transition-state theory on rev-vdW-DF2//r2SCAN+rVV10 run on amorphous HfO2 with 6.7 F per nm², tricarbonyl(trimethylenemethane)ruthenium adsorbed, 1.19 nm² cell (remark: not checked against measurements; one patch of a glass that a learned potential made; the slab has a lower form) finished: Arrhenius activation energy of molecular desorption at 250 °C = 0.69 eV, lg(k_des/s⁻¹), molecular desorption, T = 150 °C = 9.4, lg(k_des/s⁻¹), molecular desorption, T = 250 °C = 11.0, lg(k_des/s⁻¹), molecular desorption, T = 350 °C = 12.1, lg(k_des/s⁻¹), molecular desorption, T = 450 °C = 12.8
transition-state theory on r2SCAN+rVV10 run on amorphous SiO2 with 4.1 OH per nm², bis(ethylcyclopentadienyl)ruthenium adsorbed on a full inhibitor layer of (tert-butyl)(dimethylamino)dimethylsilane (bound by SiMe2(tBu)(NMe2) + H* → SiC6H15* + C2H7N; 2.1 per nm²), 1.45 nm² cell (remark: not checked against measurements; one patch of a glass that a learned potential made; the slab has a lower form; with estimated vibrations) finished: Arrhenius activation energy of molecular desorption at 250 °C = 0.70 eV, log10(ν_des / s⁻¹) for desorption of the intact molecule at 250 °C = 18.2, lg(k_des/s⁻¹), molecular desorption, T = 150 °C = 9.9, lg(k_des/s⁻¹), molecular desorption, T = 250 °C = 11.5, lg(k_des/s⁻¹), molecular desorption, T = 350 °C = 12.6